First-principles data

Compound; System; Theory; Remark; Stable charge state q for EF anywhere in the GaN band gap [e]
interstitial H near the interface of SiO2 on GaN(1-100); 2.9 Å into the amorphous SiO2 from interface 2, bonded to 1 O at charge +1, bonded to 2 Ga at charge -1; HISS; "one site in one model; shallow levels aren't counted; its depth differs with its charge"; 1